Formula, Symmetry, System, Theory, Voronoi spin population of the atom [electrons]
α-quartz SiO₂, "P3₂21, No. 154", "F interstitial (Fᵢ), charge 0, spin 1/2, about C1 symmetry, nucleus: Si with 4 O at 1.61 to 1.62 Å, 6.52 Å from the atom with the most spin", PBEsol on HSE06 geometries, 0.001